DFT results

- surface reaction cyclo[CCCH(O)CHCH](a) → CCHCHCH(C)O(a) on the Ru(10-11) facet: harmonic transition-state theory on RPBE//rev-vdW-DF2 (remark: the saddle has no imaginary mode on a rigid slab; DFT didn't follow the whole path) log10 of the rate constant of the forward reaction in s⁻¹ at 200 °C 11.7, log10 of the rate constant of the forward reaction in s⁻¹ at 300 °C 12.1, log10 of the rate constant of the forward reaction in s⁻¹ at 400 °C 12.4, decadic logarithm of the backward rate coefficient in s⁻¹ at 300 °C 4.1
- decomposition of surface-bound MoOI to surface-bound MoI and oxygen adatom on Mo(111): harmonic transition-state theory on r2SCAN+rVV10//rev-vdW-DF2 (remark: the same calculation in rev-vdW-DF2 missed its lab check on barriers) log10 of the rate constant of the forward reaction in s⁻¹ at 200 °C 2.4, log10 of the rate constant of the forward reaction in s⁻¹ at 300 °C 4.3, log10 of the rate constant of the forward reaction in s⁻¹ at 400 °C 5.6, log10 of the reverse rate coefficient in s⁻¹ per surface site at 300 °C, for unit coverages of the reacting species 6.5